| crystal | space group | theory | RPA-calculated relative energy E_rel of the C1_b (half-Heusler) structure [meV/atom] |
|---|---|---|---|
| CsNaSe | P4/nmm | the RPA on a second structure type (on r²SCAN's orbitals) | 255 |